Simulation summary

* gas-phase reaction AsMe2 → AsMe + Me: PBE0-D3(BJ) reactant As-C distance to the leaving group 1.963 Å, sum of Wiberg-Mayer bond orders to the leaving ligand 1.01, relaxed stretching force constant of the bond being broken 243 N/m, Bader charge of the leaving ligand in the reactant -0.29 e, bond snapping energy (electronic, unrelaxed fragments) 295 kJ mol⁻¹
* gas-phase reaction AsH2(iPr) → AsH2 + iPr: PBE0-D3(BJ) reactant As-C distance to the leaving group 1.986 Å, sum of Wiberg-Mayer bond orders to the leaving ligand 0.96, relaxed stretching force constant of the bond being broken 221 N/m, Bader charge of the leaving ligand in the reactant -0.22 e, bond snapping energy (electronic, unrelaxed fragments) 283 kJ mol⁻¹